Simulation summary

formula; space group; functional; refractive index at 589 nm (across c); refractive index at 589 nm (along c)
YCsSeS; P-3m1; r2SCAN+rVV10 shifted to the HSE06 gap; 2.36; 2.29